First-principles data

1. cubic intermetallic GdPt4In (No. 216), (001) biaxial strain, ε = +0.75%: rSCAN net magnetization 1.18 μB per atom
2. orthorhombic intermetallic Co3Cu3Sn2 (No. 25), -0.75% uniaxial deformation along [010]: GGA-PBEsol distance from Co to its farthest first-shell neighbor 2.796 Å, mean strain normal to the load axis 0.269 %
3. trigonal lanthanum yttrium vanadium oxide (LaYV2O6) (No. 164), FM: r²SCAN density of states within about 0.2 eV of the Fermi energy 0.349 states/eV per atom, spin polarization P close to the Fermi level 99.97 %, highest spin magnetic moment among all atomic sites 1.863 μ_B
4. WMoS4 (P-6m2), -1% biaxial strain in the (0001) plane: PBE+D3(BJ) εzz (z normal to the (0001) plane) 0.341 %
5. cinnabar-type mercury telluride, at 3 gigapascals: GGA-PBEsol (remark: doubtful: the gap is so narrow that the bands may be crossed or inverted) theoretical band-gap energy 0.07 eV; vs experimental value: HgTe (F-43m) at ambient pressure: band gap 0.0 eV (300 K)
6. alpha-quartz SiO2 (P3221), -0.75% biaxial strain in the (11-20) plane: PBE+D3(BJ) (remark: doubtful) reciprocal of the direction-averaged inverse hole effective mass 3.022 m_0
7. Zn3N2O8 (P21/c): GGA-PBEsol theoretical direct band gap 3.481 eV
8. rhombohedral bismuth antimonide (Bi5Sb3) (No. 160): r²SCAN+rVV10 lowest q = 0 optical phonon frequency ν_opt (minus sign if imaginary) 30.52 cm-1